Calculated properties

compound & system & method & remark & barrier for switching out of the polar form [meV per 5-atom cell] & switching barrier, reversed → polar form [meV per 5-atom cell] \\
\hline
α-In$_2$Se$_3$-type monolayer GaInSe$_3$ (Se-Ga-Se-In-Se, bottom to top) & polar form with its fourfold metal at the bottom, uniform polarization reversal at fixed lattice & LDA & not checked against measurements & 382.76 & 25.09 \\